Computed values

Ti<sub>3</sub>SnO<sub>8</sub> [#65] by HSE06 => calculated band gap 3.38 eV
TiVMoTe<sub>4</sub> [#8] by r²SCAN => D<sub>calc</sub> 6.87 g cm⁻³, formation energy with respect to competing phases 79 meV per atom, atomization energy per atom 3.96 eV/atom
Zr15GeO32 [P1] by r²SCAN => heat of formation -3.60 eV/atom
MgAl<sub>2</sub>GeN<sub>4</sub> [#121], C interstitial defect (C<sub>i</sub>) by the study of a defect (r²SCAN, against HSE06's band edges) => defect formation energy at mid-gap under the most favorable growth conditions 5.30 eV, formation energy of the interstitial with the Fermi level at midgap, referenced to the pure element 5.22 eV
Ca<sub>5</sub>P<sub>8</sub> [#12] by HSE06 => calculated lowest direct bandgap 1.92 eV, D<sub>calc</sub> 2.54 g cm⁻³, formation energy with respect to competing phases -37 meV per atom
spinel MgSc<sub>2</sub>Se<sub>4</sub> [#227], (110) slab by r²SCAN (remark: on (110), next to Sc and Se) => kinetic barrier to dissociation of surface-bound H<sub>2</sub> with the r2SCAN meta-GGA 1.07 eV, r2SCAN activation energy for H<sub>2</sub> dissociation from the gas phase 0.881 eV, r²SCAN co-adsorption energy of adjacent H<sub>2</sub> fragments 0.70 eV, transition-state energy E<sub>TS</sub> for dissociative adsorption of H<sub>2</sub> (r²SCAN) 0.88 eV
α-GaAsO<sub>4</sub> by HSE06 => HSE06 conduction-band complexity factor 1, minimum eigenvalue of the electron effective mass tensor at the HSE06 level 0.41 m_e, effective mass m* of electrons along the axis of largest mass from the HSE06 hybrid functional 0.45 m_e, HSE06 minimum direct CB1–CB2 splitting near the CBM 1.36 eV, assured electron complexity factor (HSE06) 1, assured electron DOS mass m<sub>de</sub> calculated with the HSE06 hybrid functional 0.43 m_e
Ti4MoTe4 [I4/m], (210) surface by r²SCAN => surface energy per unit area 0.32 J m-2